Computed values

1. cobalt [Fm-3m], C adatom on the (111) surface, (332) vicinal, no reconstruction, B step close-packed with triangular microfacet, terrace 11.3 Å, θ = 1 C per 7.3 Å of step, step-bound C, Co coordination 1 (terrace), 1 (step edge), 2 (step foot): RPBE on rescaled PBEsol geometries local magnetic moment on C 0.1 μ_B